First-principles data

We ran ωB97X-D3(BJ) on the gas-phase ligand-exchange reaction NbBr5 + AlH3 → NbHBr4 + AlH2Br and found that its reaction entropy ΔSr (298 K, 1 bar) is 27.2 J/(mol K) and its ΔZPVE from reactants to products is 7.2 kJ/mol. We ran rev-vdW-DF2//r2SCAN+rVV10 on the reaction [C4H9S]* + HfCl4 → Cl* + [C4H9S]HfCl3 at a full inhibitor layer of butanethiol (bound by BuSH → C4H9S* + ½ H2; 5.6 per nm²) on bare (100) face of TiN (in-plane cell area 1.78 nm²) (remark: not checked against measurements; other bonds change too; the reference layer relaxed to a lower form) and found that its overall reaction energy, separated reactants to separated products is 1.95 eV. We ran ωB97M-V/SMD//B3LYP-D4 with 12 explicit outer waters and a learned potential's vibrations on the aqueous conversion of [WO2(C2H4O2)2(OH)2] (octahedral, singlet, ligand bound by 2 carboxyl O, protonated at carboxyl O ×2) to [WO(C2H3O2)(C2H4O2)(OH)3] (octahedral, singlet, ligand bound by 2 carboxyl O, protonated at carboxyl O) (balanced by liquid water; ligand, in any protonation state: acetate) (remark: not checked against measurements; unsure by about 10 kJ/mol) and found that its standard Gibbs energy difference (products − reactants) at 25 °C is 26.0 kJ/mol. When the point defect Pb(W) in 2H-tungsten disulfide (space group P6_3/mmc) is calculated with DD-RSH-CAM (remark: spin-orbit coupling matters here, and is left out), the (-/2-) thermodynamic transition level above the valence band edge is 1.07 eV and the (-/2-) thermodynamic transition level below the conduction band edge is 0.55 eV.